Calculated properties

Within GGA-PBE, ordered Ge0.5Si0.5S2 (I-4, no. 82) (+3% uniaxial strain along [001]) is found to have an energy relative to the unstrained structure of 1.424 meV/atom and a tension-positive uniaxial stress of 0.626 GPa.